{"compound": "MoO₂F* on Mo(110)", "method": "detailed balance with unit sticking on r2SCAN+rVV10//rev-vdW-DF2", "remark": "the same calculation in rev-vdW-DF2 missed its lab check on binding energies", "log10 of the desorption rate constant in s⁻¹ at 200 °C": -41.9, "log10 of the desorption rate constant in s⁻¹ at 300 °C": -31.5, "log10 of the desorption rate constant in s⁻¹ at 400 °C": -24.2}